{"formula": "AlNbO4", "sg": "Pnc2", "case": "+0.8% uniaxial strain along [100]", "xc": "vdW-DF-cx", "calculated bandgap energy [eV]": 3.09}
{"formula": "Zn3CdS4", "sg": "P-4m2, #115", "xc": "DFT (PBEsol)", "formation energy per atom [eV atom⁻¹]": -0.77}
{"formula": "Y3MgN", "sg": "Pmmm, #47", "xc": "optPBE-vdW", "formation energy per atom [eV atom⁻¹]": -0.75}
{"formula": "BaSrNb2O6", "sg": "Fm-3m", "case": "at 7.5 GPa", "xc": "DFT (PBEsol)", "V/N [Å^3/atom]": 12.8}